Q: What does PBEsol give for ordered CdTe₀.₅S₀.₅ (P-4m2)?
A: The lattice thermal conductivity at 300 K, averaged over x, y and z is 4.561 W/(m K), the phonon thermal conductivity perpendicular to the c-axis at 300 K is 4.893 W/(m K), the κL along the c axis at 300 K is 3.899 W/(m K) and the lattice thermal conductivity (κxx + κyy + κzz)/3 at 300 K with one isotope per element is 4.633 W/(m K).

Q: What does rVV10 give for Mo2 S4 Se2 Ti1 (P-3m1)?
A: The bulk elastic modulus is 46 GPa.

Task: estimate the PBEsol result for the Ru-Zn-Al compound Ru₃ZnAl₄ (Pmmm) (remark: without LO-TO splitting).
Answer: highest phonon wavenumber at q = 0 (without LO–TO splitting) 386 cm-1

Task: estimate the PBEsol result for At2 Au1 Li1 (P3m1).
Answer: calculated bandgap energy 0.00 eV

Task: estimate the PET-OMat-S (machine-learned potential) result for C1 Ca2 Cu2 Ge2 (C2/m) (remark: without LO-TO splitting).
Answer: highest phonon wavenumber at q = 0 (without LO–TO splitting) 750 cm-1

Task: estimate the r²SCAN+D3(BJ) result for cesium hydrogen sulfide (I4/m).
Answer: cell volume per atom 25.5 Å3/atom

Q: What does HSE06 give for Na6H4IBr (C2/m) (remark: doubtful)?
A: The conduction-band effective mass is 0.52 m0.

Task: estimate the BEEF-vdW result for ordered Ti₀.₅Zr₀.₅S₀.₅Se₁.₅ (P3m1).
Answer: formation energy -1.12 eV per atom

Task: estimate the HSE06+D3 result for ScBrI2 (C2/m).
Answer: calculated lowest direct bandgap 2.269 eV

Task: estimate the HSE06 result for C3 Mo1 N3 Nb5 (P3m1).
Answer: cell volume per atom 10.5 Å3/atom

Task: estimate the PBEsol result for the cadmium zinc telluride CdZn₂Te₃ (Cc) (-0.75% biaxial strain in the (001) plane).
Answer: calculated lowest direct bandgap 1.006 eV

Q: What does r2SCAN give for Al1 Ga2 P1 Sb2 (P3m1) (+1% biaxial strain in the (10-10) plane)?
A: The cell volume per atom is 26.5 Å3/atom.

Task: estimate the PBEsol+DMFT result for SrTiO3 (P21/m) (+1.5% uniaxial strain along [001]).
Answer: largest paramagnetic-state d-shell local moment at long times 0.046 μB and largest instantaneous d-electron local moment 1.197 μB

Q: What does r2SCAN give for the La-Ti-Pd-Au compound LaTi₂PdAu (I4mm) (on the lattice of LaTi2PdRh)?
A: The minimum optical phonon frequency ω_min at the Γ point (imaginary modes negative) is 98.08 cm-1.

Task: estimate the r2SCAN result for the strontium scandium ruthenium oxide Sr₂ScRuO₆ (Fm-3m) (on the lattice of Ba2ScRuO6) (remark: without LO-TO splitting).
Answer: highest phonon wavenumber at q = 0 (without LO–TO splitting) 763 cm-1

Q: What does r²SCAN+D3(BJ) give for diphosphorus triselenide (P-3m1) (on the lattice of As2Se3)?
A: The average nearest-neighbor distance is 2.598 Å and the average P-site bond length (6 nearest neighbors) is 2.643 Å.